Simulation summary

1. 1T-TiSe2 (space group P-3m1, trigonal): DFT (r2SCAN) average DOS within approximately ±0.4 eV of the Fermi level 0.289 states/eV per atom
2. orthorhombic Mg2ScPd (space group Cmcm, orthorhombic), point defect Ta_Sc, 1 in 6: optB86b-vdW average DOS within approximately ±0.4 eV of the Fermi level 0.689 states/eV per atom
3. orthorhombic Zr6Sc2Si (space group Immm, orthorhombic): DFT (PBEsol) average DOS within approximately ±0.4 eV of the Fermi level 1.179 states/eV per atom, enthalpy of mixing ΔH_mix from the I4/mmm end members Sc8Si and Zr8Si -0.989 meV atom⁻¹
4. tetragonal Sc3Co2Ga (space group P4/mmm, tetragonal), point defect V_Sc⁰ (13-fold site), 24-atom cell: HSEsol average DOS within approximately ±0.4 eV of the Fermi level 0.342 states/eV per atom, DOS spin polarization near EF 29.59 %, highest spin magnetic moment among all atomic sites 1.458 Bohr magnetons
5. orthorhombic FePt3Ni2 (space group Cmmm, orthorhombic), point defect Ni_Pt⁰ (next to 2 Fe, 6 Ni and 4 Pt), 36-atom cell: HSE12s (remark: doubtful: the cells may be in different spin or electronic states, so their differences needn't come from the stated change) average DOS within approximately ±0.4 eV of the Fermi level 0.261 states/eV per atom, DOS spin polarization near EF -26.25 %, net spin magnetization integrated over the cell 43.85 Bohr magnetons, highest spin magnetic moment among all atomic sites 3.822 Bohr magnetons
6. orthorhombic Pt2NiCu5 (space group Pmmm, orthorhombic): DFT (PBEsol) average DOS within approximately ±0.4 eV of the Fermi level 0.929 states/eV per atom
7. orthorhombic Sc4BiSe3 (space group Pmmm, orthorhombic), point defect V_Se⁰ (site 1 of 2), 32-atom cell: DFT (r2SCAN) average DOS within approximately ±0.4 eV of the Fermi level 0.604 states/eV per atom
8. monoclinic WB (space group C2/c, monoclinic), point defect Cl_B, 1 in 14: SOGGA11 average DOS within approximately ±0.4 eV of the Fermi level 0.375 states/eV per atom
9. AgZn5 (space group P-62m), neutral B interstitial, 36-atom cell: DFT-LDA average DOS within approximately ±0.4 eV of the Fermi level 0.225 states/eV per atom
10. rhombohedral Al4Zr2C5 (space group R-3m, rhombohedral): optB88-vdW average DOS within approximately ±0.4 eV of the Fermi level 0.168 states/eV per atom
11. Sc2C (space group P-3m1), Ir substituting for Sc, 1 in 18: DFT (r2SCAN) average DOS within approximately ±0.4 eV of the Fermi level 0.596 states/eV per atom
12. tetragonal ScPtPd2 (space group P4/mmm, tetragonal), point defect V_Sc⁰, 32-atom cell: DFT (PBEsol) average DOS within approximately ±0.4 eV of the Fermi level 0.827 states/eV per atom
13. 4Hb-TaS2, point defect Pt_Ta (site 1 of 2), 1 in 12: rVV10 average DOS within approximately ±0.4 eV of the Fermi level 0.522 states/eV per atom
14. Mn2CoO6, point defect Fe_Mn in a sheet, 25% Fe: hybrid DFT (HSE06) (remark: not the ground state) average DOS within approximately ±0.4 eV of the Fermi level 0.000 states/eV per atom, net spin magnetization integrated over the cell 13 Bohr magnetons, highest spin magnetic moment among all atomic sites 2.887 Bohr magnetons
15. rhombohedral Pd4GaAl3 (space group R3, rhombohedral): hybrid DFT (HSE06) average DOS within approximately ±0.4 eV of the Fermi level 0.232 states/eV per atom
16. orthorhombic YPt5Pd2 (space group Pbam, orthorhombic): mBEEF average DOS within approximately ±0.4 eV of the Fermi level 1.006 states/eV per atom
17. cubic ScPd (space group Pm-3m, cubic), point defect O_i⁰, 32-atom cell: hybrid DFT (HSE06) average DOS within approximately ±0.4 eV of the Fermi level 0.484 states/eV per atom
18. monoclinic Ba2GaTe4 (space group P21/m, monoclinic): hybrid DFT (HSE06) (remark: doubtful: the k-mesh, or the interpolation on it, may be too coarse) average DOS within approximately ±0.4 eV of the Fermi level 0.013 states/eV per atom
19. In3AsSb2 (space group C2/m): r2SCAN+D4 average DOS within approximately ±0.4 eV of the Fermi level 0.339 states/eV per atom
20. hexagonal Sc4GeN3 (space group P63/mmc, hexagonal), point defect Pb_Ge, 1 in 6: v2-sregTM average DOS within approximately ±0.4 eV of the Fermi level 0.196 states/eV per atom
21. rhombohedral Sc4PtAu2Zn (space group R-3m, rhombohedral), point defect Cu_Pt, 1 in 4: DFT (r2SCAN) average DOS within approximately ±0.4 eV of the Fermi level 0.655 states/eV per atom
22. monoclinic La6RhP2S3 (space group C2/m, monoclinic), point defect V_La⁰ (next to 2 P, 1 Rh and 3 S), 36-atom cell: HISS average DOS within approximately ±0.4 eV of the Fermi level 0.354 states/eV per atom
23. Pd3S8 (space group R-3): AM05 average DOS within approximately ±0.4 eV of the Fermi level 0.479 states/eV per atom
24. tetragonal Pd8Zn2Se (space group P4/mmm, tetragonal): HSEsol average DOS within approximately ±0.4 eV of the Fermi level 0.407 states/eV per atom